DD-PBE0 on HSE06 geometries predicts that a defect pair of H at an interstitial site and an As vacancy in ZB gallium(III) arsenide (charge +1, spin 1/2, about Cs symmetry, nucleus: As with 4 Ga at 2.45 Å, 6.22 Å from the atom with the most spin) (remark: this charge is never the stable one; rough, as it's sensitive to the k-mesh) has a quadrupole coupling constant e²qQ/h of ⁷⁵As of 8.09 MHz.

r2SCAN on HSE06 geometries predicts that As on Si's site next to a vacancy of Si in alpha-quartz SiO2 in P3221 (charge 0, spin 1/2, about C1 symmetry, nucleus: As with 4 O at 1.60 to 1.73 Å, part of the defect, 3.85 Å from the atom with the most spin) has a quadrupole coupling constant e²qQ/h of ⁷⁵As of -117 MHz and a N↑ − N↓ in the atom's Voronoi cell of 0.000 electrons.